First-principles data

| Formula | Symmetry | Functional | Permittivity at 633 nm (ε1) | Permittivity at 633 nm (ε2) |
|---|---|---|---|---|
| Pd5AgAs2 | Immm | DFT (r2SCAN) | -8.8 | 16 |
| La2PdPt4Zn3 | P-4m2 | DFT (r2SCAN) | -3.3 | 18 |
| Hf5Re24 | I-43m | DFT (r2SCAN) | 13 | 39 |
| AgSb | P-1 | DFT (r2SCAN) | 2.2 | 23 |
| CaRh2 | P63/mmc | DFT (r2SCAN) | -5.6 | 20 |
| TbMnSi | P4/nmm | DFT (r2SCAN) | 5.1 | 20 |
| Ti3Mn2 | P4/mmm | DFT (r2SCAN) | 3.7 | 17 |
| BaNi3Zn2 | P6/mmm | DFT (r2SCAN) | -5.2 | 14 |
| CrCoRu2 | P4/mmm | DFT (r2SCAN) | -3.6 | 39 |
| Ca2Au3ZnSi4 | P-4m2 | DFT (r2SCAN) | 3.2 | 13 |
| MnFeRuGe | F-43m | DFT (r2SCAN) | 5.9 | 20 |
| La6NiRuIn2 | R-3 | DFT (r2SCAN) | -2.4 | 22 |
| TaFe2Ir | P4/mmm | DFT (r2SCAN) | 1.0 | 28 |
| Y3Ru2Tl | P4/mmm | DFT (r2SCAN) | -1.6 | 14 |
| PuAuBi2 | P4/nmm | r²SCAN+rVV10 | 0.12 | 25 |
| SrCa2In2Ge | Cmcm | DFT (r2SCAN) | 3.7 | 20 |
| LaBeGe2 | Cmcm | DFT (r2SCAN) | 2.9 | 19 |
| La2Al3 | Fdd2 | DFT (r2SCAN) | -2.9 | 25 |
| Ca2PtAu3Ge4 | P-4m2 | DFT (r2SCAN) | -7.6 | 10 |
| CoRuGaSi | F-43m | DFT (r2SCAN) | 3.4 | 17 |
| Ti2W | P-3m1 | DFT (r2SCAN) | -3.5 | 15 |
| MoNiPt2 | Pmmm | DFT (r2SCAN) | -2.2 | 44 |
| Pd8CuP2 | C2/m | DFT (r2SCAN) | -4.7 | 19 |
| Nb4ZnC3 | P63/mmc | DFT (r2SCAN) | 12 | 29 |